First-principles data

| Compound | Symmetry | Theory | Electron-phonon resistivity at 300 K [micro-ohm cm] |
|---|---|---|---|
| hexagonal scandium oxide (ScO) | P6_3/mmc | r²SCAN | 50 |
| Sn5Sb6 | R-3m | GGA-PBEsol | 17 |
| tetragonal holmium nickel silicide (HoNi2Si2) | I4/mmm | r²SCAN | 17 |
| cubic calcium palladium boride (Ca2Pd6B) | Fm-3m | r²SCAN | 8 |
| Ti3Be4C5 | R-3m | r²SCAN | 15 |
| tetragonal Nb3Tc4Ga2 intermetallic | I4/mmm | GGA-PBEsol | 17 |
| orthorhombic terbium palladium arsenide (Tb3Pd4As4) | Immm | r²SCAN | 81 |
| hexagonal tantalum technetium silicide (TaTcSi) | P-62m | r²SCAN | 133 |